DFT results

- rutile vanadium dioxide (P4_2/mnm, #136): PBE+D2 net magnetization 0.3 Bohr magnetons per atom
- (11-20)-oriented hexagonal MnNiGe surface (P6_3/mmc, #194), 4.1 Å thick layer: DFT (PBE) net magnetization 1.2 Bohr magnetons per atom
- (001)-oriented NiNbO4 surface (P2/c, #13), 7.5 Å thick layer: r²SCAN+rVV10 net magnetization 0.2 Bohr magnetons per atom
- CoAl (cobalt aluminide) (R-3m, #166), (10-10) surface plane, 5.4 Å thick layer: DFT (PBEsol) net magnetization 0.4 Bohr magnetons per atom
- (110)-oriented Fe2CoNi surface (P4/mmm, #123), 4.1 Å thick layer: AM05 net magnetization 2.1 Bohr magnetons per atom
- B2 CoFe (Pm-3m), (110) surface, 9.9 Å film: DFT (PBEsol) net magnetization 2.2 Bohr magnetons per atom
- (110)-oriented FeCu surface (P4/mmm, #123), 7.0 Å thick layer: LDA (VWN) net magnetization 1.3 Bohr magnetons per atom
- PdCrSb2, slab cut parallel to the (10-10) plane, approximately 7 Å thick: DFT (PBE) net magnetization 0.8 Bohr magnetons per atom
- (11-20)-oriented CdMnTe2 surface (P3m1, #156), 9.0 Å thick layer: DFT (r2SCAN) (remark: not the ground state) net magnetization 1.2 Bohr magnetons per atom
- CrAlO2Cl2 (Pmm2): DFT-LDA net magnetization 0.5 Bohr magnetons per atom
- (110)-oriented L10 CoPt surface, 3.8 Å thick layer: DFT (PBEsol) net magnetization 1.2 Bohr magnetons per atom
- alpha-titanium trichloride (R-3, #148): PBE+D3(BJ) net magnetization 0.2 Bohr magnetons per atom